{"formula": "H-H bond scission in adsorbed H2 to give 2 H* on Ru(10-15) precovered by 11.8 O nm⁻²", "case": "A = 1.35 nm²", "xc": "harmonic transition-state theory on r2SCAN+rVV10//rev-vdW-DF2", "remark": "the same calculation in rev-vdW-DF2 missed its lab check on clean surfaces' barriers; the search may have missed a lower arrangement of the layer; no saddle, and the path may rise further", "log10 k_fwd (s⁻¹) at 200 °C": 10.7, "log10 k_fwd (s⁻¹) at 300 °C": 11.1, "log10 k_fwd (s⁻¹) at 400 °C": 11.3, "base-10 logarithm of the per-site reverse rate constant in s⁻¹ at 300 °C and unit coverages": 13.1, "decadic logarithm of the reactive sticking coefficient at 300 °C in the absence of blocking by the layer": -0.1}